First-principles data

## silicon vacancy close to the Si(111)/Si3N4 interface, 0.7 Å from interface 1 into the Si, bonds to 1 N and 3 Si
hybrid DFT (HSE06) results
remark: one site in one model; the defect moves or rebonds away from this site
net spin moment of the cell at charge +2: 0.00 Bohr magnetons
minimum N-Si distance across the vacancy (q = +2): 1.88 Å

## an N vacancy near the interface of amorphous Al2O3 on amorphous Si3N4, 1.8 Å into the amorphous Si3N4 from interface 2, at a site bonded to 3 Si
hybrid DFT (HSE06) results
remark: one site in one model
net spin moment of the cell at charge 0: 1 Bohr magnetons
closest Si–Si distance across the vacancy at charge 0: 2.34 Å
maximum on-site spin moment from Hirshfeld partitioning, on Si, charge state 0: 0.32 Bohr magnetons

## Ge_db + F (site back-bonded to three Ge) near the interface of a GeO2 film on a Ge(001) substrate, 0.8 angstroms inside the germanium from interface 1
hybrid DFT (HSE06) results
remark: one site in one model
net spin moment of the cell at charge 0: 0.00 Bohr magnetons
nearest-neighbour distance of the F atom (F–Ge), q = 0: 1.744 Å
q_IAO(F), charge state 0: -0.52 e

## In_P in the vicinity of the Al2O3/InP(001) (In-terminated) interface, 1.1 Å into the InP from interface 2, the lower cation-terminated (001) face of InP against Al2O3, at a site bonded to 4 In
hybrid DFT (HSE06) results
remark: one site in one model
net spin moment of the cell at charge -1: 1 Bohr magnetons
minimum bond length at the In atom (In–In bond), charge state -1: 2.696 Å
q_IAO(In), charge state -1: -0.28 e
maximum on-site spin moment from Hirshfeld partitioning, on In, charge state -1: 0.26 Bohr magnetons

## an O vacancy with added F near the interface of nitrided SiO2 on the polar faces of 4H-SiC, 0.6 Å into the amorphous SiO2 from interface 2, the C face, (000-1), of 4H-SiC against nitrided SiO2
hybrid DFT (HSE06) results
remark: one site in one model
net spin moment of the cell at charge +1: 0.00 Bohr magnetons
nearest-neighbour distance of the F atom (F–Si), q = +1: 1.683 Å
q_IAO(F), charge state +1: -0.36 e

## indium interstitial near the heterointerface of an amorphous Al2O3 film on amorphous InGaZn4O7, 4.6 Å into the amorphous Al2O3 from interface 1, bonded to 5 O at charge +3, bonded to 1 Al + 3 O at charge +1
hybrid DFT (HSE06) results
remark: one site in one model
net spin moment of the cell at charge +1: 0.00 Bohr magnetons
nearest-neighbour distance of the In atom (In–O), q = +1: 2.132 Å
q_IAO(In), charge state +1: 0.69 e

## interstitial C near the interface of Al2O3 on 4H-SiC(0001), 0.6 Å into the amorphous Al2O3 from interface 2, the C face, (000-1), of 4H-SiC against Al2O3, bonded to 1 C + 1 O at charge +2, bonded to 1 Al + 1 C + 1 O at charge -4
hybrid DFT (HSE06) results
remark: one site in one model
net spin moment of the cell at charge -4: 0.00 Bohr magnetons
nearest-neighbour distance of the C atom (C–O), q = -4: 1.285 Å
q_IAO(C), charge state -4: 0.10 e

## O interstitial close to the Si(111)/SiO2 interface, on the amorphous SiO2 side of interface 1 at 2.9 Å, 1 O + 1 Si neighbours in the 0 state and 2 Si in the -2 state
hybrid DFT (HSE06) results
remark: one site in one model
net spin moment of the cell at charge -1: 1 Bohr magnetons
nearest-neighbour distance of the O atom (O–Si), q = -1: 1.645 Å
q_IAO(O), charge state -1: -0.57 e
maximum on-site spin moment from Hirshfeld partitioning, on O, charge state -1: 0.79 Bohr magnetons